First-principles data

BaCa₂PbCl₈ in P2/m by r2SCAN shifted to the HSE06 gap + SOC -> threshold energy for direct absorption of 1 per micrometer 4.56 eV, calculated offset of the absorption onset above the band gap 0.08 eV, threshold energy for direct absorption of 10 per micrometer 4.62 eV, 589 nm absorption coefficient due to k-conserving transitions 0.00 per μm, ideal solar cell efficiency η (thickness L = 0.5 μm, direct absorption) 0.0 %
BaCrF₄ in I4/mcm by r2SCAN+U shifted to the HSE06 gap -> threshold energy for direct absorption of 1 per micrometer 5.51 eV, calculated offset of the absorption onset above the band gap 1.24 eV, threshold energy for direct absorption of 10 per micrometer 6.76 eV, 589 nm absorption coefficient due to k-conserving transitions 0.00 per μm, ideal solar cell efficiency η (thickness L = 0.5 μm, direct absorption) 0.0 %